Calculated properties

Formula; Space group; System; Method; Quadrupole coupling eQVzz/h of ²⁵Mg [MHz]; Net spin on the atom (in its Voronoi cell) [electrons]
MgO; Fm-3m; Ag on Mg's site, charge +2, spin 1/2, about D4h symmetry, nucleus: Mg with 6 O at 2.04 to 2.11 Å, 4.28 Å from the atom with the most spin, mean of 2 alike; r²SCAN on HSE06 geometries; 0.24; 0.009